DFT results

1. amorphous Ga50In43Zn7 oxide: r2SCAN+rVV10 (remark: a learned potential made the glass) mean Born charge (Ga) 2.93 e, mean Born charge (In) 3.24 e, mean Born charge (O) -2.05 e, mean Born charge (Zn) 2.14 e
2. amorphous Ti41W24Nb19Zn16 oxide: r2SCAN meta-GGA (remark: a learned potential made the glass) static dielectric constant 20.856
3. amorphous Zr-Ge-Te-O (cation ratio Zr:Ge:Te = 77:5:18): r2SCAN+rVV10 (remark: a learned potential made the glass) mean Born charge (Ge) 3.88 e, mean Born charge (O) -2.46 e, mean Born charge (Te) 4.29 e, mean Born charge (Zr) 5.17 e
4. amorphous BAlPSiOx (B:Al:P:Si = 48:29:14:9): r2SCAN+rVV10 (remark: a learned potential made the glass) harmonic heat capacity (100 K) 0.296 J/(g K), harmonic heat capacity (150 K) 0.451 J/(g K), harmonic heat capacity (200 K) 0.588 J/(g K), harmonic heat capacity (250 K) 0.706 J/(g K), harmonic heat capacity (300 K) 0.807 J/(g K), harmonic heat capacity (400 K) 0.965 J/(g K)
5. amorphous ZrSiYOx (Zr:Si:Y = 61:29:10): r2SCAN+rVV10 (remark: a learned potential made the glass) harmonic heat capacity (100 K) 0.195 J/(g K), harmonic heat capacity (150 K) 0.304 J/(g K), harmonic heat capacity (200 K) 0.389 J/(g K), harmonic heat capacity (250 K) 0.454 J/(g K), harmonic heat capacity (300 K) 0.504 J/(g K), harmonic heat capacity (400 K) 0.571 J/(g K)
6. Ca–Zr–Mg–B glass (68 at.% Ca, 20 at.% Zr, 5 at.% Mg and 7 at.% B): r2SCAN meta-GGA (remark: a learned potential made the glass; the alloy has partly unmixed) harmonic heat capacity (100 K) 0.379 J/(g K), harmonic heat capacity (150 K) 0.441 J/(g K), harmonic heat capacity (200 K) 0.471 J/(g K), harmonic heat capacity (250 K) 0.487 J/(g K), harmonic heat capacity (300 K) 0.497 J/(g K), harmonic heat capacity (400 K) 0.508 J/(g K)
7. amorphous Ga–Ge–Te (9 at.% Ga, 7 at.% Ge and 84 at.% Te): r2SCAN+rVV10 (remark: a learned potential made the glass; this method failed its lab check; its conductivities tend to be low) Allen-Feldman thermal conductivity (600 K) 0.132 W/(m K)
8. amorphous Sn–Sb–Se (15 at.% Sn, 33 at.% Sb and 52 at.% Se): r2SCAN+rVV10 (remark: a learned potential made the glass) electronic dielectric constant 14.3, static dielectric constant 44.7
9. amorphous AlN (atomic ratio Al:N = 50:50), Sc substitutional on Al (Sc(Al)), ⟨…⟩ over sites: HSE06 hybrid DFT (remark: this method failed its lab check in oxides; a learned potential made the glass; the carrier often lies away from the defect) transition level above valence band (+1/0) 0.42 eV, transition level below conduction band (+1/0) 3.10 eV, transition level above valence band (0/-1) 3.39 eV, transition level below conduction band (0/-1) 0.13 eV
10. amorphous AlZrNbOx (Al:Zr:Nb = 74:16:10): r2SCAN with HSE06's shift (remark: a learned potential made the glass) calculated Tauc gap 4.487 eV, refractive index at 633 nm 1.860
11. amorphous hafnium silicon oxide (Hf0.73Si0.27O2): r2SCAN meta-GGA (remark: a learned potential made the glass) static dielectric constant 14.072
12. amorphous SiPMgKOx (Si:P:Mg:K = 75:11:8:6): r2SCAN+rVV10 (remark: a learned potential made the glass) electronic dielectric constant 2.18, static dielectric constant 4.58
13. amorphous TiTaOx (Ti:Ta = 56:44): r2SCAN+rVV10 (remark: a learned potential made the glass) electronic dielectric constant 4.99, static dielectric constant 25.8
14. amorphous N55Si45 at 2.714 g/cm³: r2SCAN+rVV10 (remark: a learned potential made the glass; this method failed its lab check; its conductivities tend to be low) Allen-Feldman thermal conductivity (100 K) 0.474 W/(m K), Allen-Feldman thermal conductivity (150 K) 0.764 W/(m K), Allen-Feldman thermal conductivity (200 K) 0.987 W/(m K), Allen-Feldman thermal conductivity (250 K) 1.15 W/(m K), Allen-Feldman thermal conductivity (400 K) 1.43 W/(m K), Allen-Feldman thermal conductivity (500 K) 1.53 W/(m K)
15. Ti–Cu–B glass (57 at.% Ti, 33 at.% Cu and 10 at.% B): r2SCAN meta-GGA (remark: a learned potential made the glass; this method failed its lab check) total thermal conductivity (600 K) 8.39 W/(m K)
16. amorphous TaO (atomic ratio Ta:O = 28.6:71.4), Au substitutional on Ta (Au(Ta)), ⟨…⟩ over sites: HSE06 hybrid DFT (remark: this method failed its lab check; a learned potential made the glass) transition level above valence band (-3/-4) 2.70 eV, transition level below conduction band (-3/-4) 2.18 eV, transition level above valence band (0/-2) 1.83 eV, transition level below conduction band (0/-2) 3.06 eV, transition level above valence band (-2/-4) 2.96 eV, transition level below conduction band (-2/-4) 1.93 eV